Simulation summary

When Co1 Ni3 Si4(012) surface (space group P21/m) (no spin) is calculated with RPBE, the surface energy is 1.47 J/m2. When Fe1 In11 Mo12 O48 (space group Cmmm) is calculated with r2SCAN+U (remark: the magnetic order is undecided), the magnetic moment is 0.10 μB/atom. When AgZn2InTe4 (space group I-4) is calculated with an optimally tuned hybrid (PBE-based, with a spin-orbit correction), the theoretical excess of the least direct gap over the band gap, by the optimally tuned hybrid is 0.00 eV. We ran r2SCAN meta-GGA on the (111) surface of CoSi26C27 (space group F-43m) and found that its surface energy is 3.16 J/m2. We ran HSEsol on Cd8 Mg4 O1 Te15 Zn4 (space group P1) and found that its theoretical band gap with spin-orbit coupling is 1.07 eV, its density is 5.44 g/cm³ and its energy above competing phases is 103 meV/atom. We ran r2SCAN meta-GGA on He at an interstitial site in C4 Nb5 Zr1 (space group C2/m) and found that its binding energy of one added He atom is -2.91 eV, its volume that one added He atom takes up is 4.3 Å³ and its change of the cell's net moment with one He atom added is 0.00 μB. When O6 Sn2 Ti1 (space group P42/mnm) (ion: Cu, by: interstitial, directions: 1) is calculated with a search for hops corrected in HSE06 (with a learned potential, which alone relaxed some or all structures) (remark: here with no correction for the supercell's size), the migration barrier for interstitial Cu along the easiest path, by HSE06 is 0.536 eV. When La1 N1 Ru1 Si1 (space group P4/nmm) is calculated with r2SCAN meta-GGA, the volume is 16.6 Å³/atom. We ran r2SCAN meta-GGA on the (10-10) surface of Ru3Os (space group P63/mmc) and found that its surface energy is 3.24 J/m2. When a Mo substitutional on Nb in Li1 Nb3 O8 (space group P21/c) is calculated with r2SCAN, against HSE06's band edges, the defect's donor level, below the conduction-band bottom is 1.14 eV, the defect's acceptor level, above the valence-band top is 3.90 eV, the defect's deepest level, from the nearer band edge is 1.14 eV, the peak of the defect's emission is 2.60 eV and the defect's classical barrier to capture is 1.86 eV. When Be4 Mg1 Te5 (space group I-4m2) is calculated with the study of doping limits (r2SCAN+rVV10, against HSE06's band edges), the p-type doping limit above the valence-band top is -0.60 eV and the n-type doping limit below the conduction-band bottom is 0.877 eV. When F3 Rb1 Sn1 (space group R-3) is calculated with rev-vdW-DF2, the magnetic moment is 0.00 μB/atom. When AgCrP2S6 (space group C2/c) is calculated with r2SCAN+rVV10, the shear modulus is 19 GPa and the Young's modulus is 49 GPa. When Gd1 Mo2 O8 Rb1 (space group Pbcn) is calculated with HSE06 hybrid DFT, the theoretical band gap is 5.10 eV. When Bi1 Ho4 S2 (space group Cmcm) is calculated with r2SCAN meta-GGA (remark: 4f levels left out), the theoretical band gap is 0.00 eV. When Al1 In1 N2 (space group Pmc21) is calculated with r2SCAN meta-GGA, the density is 5.53 g/cm³ and the cohesive energy is 4.72 eV/atom. We ran r2SCANh on calcite-type FeBO3 and found that its theoretical least direct gap is 3.13 eV, its density is 4.28 g/cm³ and its energy above competing phases is -10 meV/atom. In experiments on it, the density is 4.28 g/cm³ (trigonal, 298 K, X-ray density). We ran r2SCAN meta-GGA on Mo4 Nb2 W3(107) surface (space group I4/mmm) and found that its work function is 4.44 eV. When Bi1 O5 Ru1 (space group P1) is calculated with r2SCAN+rVV10, the formation energy is -0.93 eV/atom. We ran HSE06 hybrid DFT on Mn1 Mo8 O32 Zr7 (space group P1) and found that its formation energy is -2.56 eV/atom. We ran HSE06 hybrid DFT on Al2 Mg3 N4 (space group C2/c) and found that its theoretical band gap is 4.13 eV. We ran HSE06 with spin-orbit coupling on Sc4GeSe3 (space group Pm-3m) and found that its narrowing of HSE06's band gap by spin-orbit coupling is 0.00 eV. We ran r2SCAN+rVV10 on AgNb2S4 (space group P3m1) and found that its magnetic moment is 0.00 μB/atom. When B3 Ni5(130) surface (space group Cmcm) (no spin) is calculated with r2SCAN meta-GGA, the surface energy is 1.86 J/m2. When Ba2 Cu1 O4 Sc1 (space group P4/mmm) is calculated with r2SCAN meta-GGA, the magnetic moment is 0.00 μB/atom. When LaAc4Pt4 (space group C2/m) is calculated with r2SCAN meta-GGA, the formation energy is -1.16 eV/atom. We ran DD-r2SCANH with spin-orbit coupling on Hf3 O8 Sn1 (space group P1) and found that its theoretical band gap is 6.28 eV. When Ge4 In2 Ir4 Sr1(101) surface (space group I-42m) is calculated with learned potential, on a structure that it relaxed and DFT didn't, the adsorption energy of CO by a learned potential, on a structure that it relaxed and DFT didn't is -2.98 eV. When N26 Sn1 Y27 (space group Fm-3m) is calculated with r2SCANh, the volume is 15.1 Å³/atom. When Ba3 P6 Si4 (space group P21/m) is calculated with r2SCAN meta-GGA, the formation energy is -0.82 eV/atom. We ran r2SCAN meta-GGA on a neutral S vacancy in Sc5As4S (space group Immm) (S-rich) and found that its formation energy is 4.72 eV. When Ba2 O6 Sn1 Ti1 (space group Fm-3m) is calculated with HSE06 hybrid DFT, the formation energy is -2.74 eV/atom.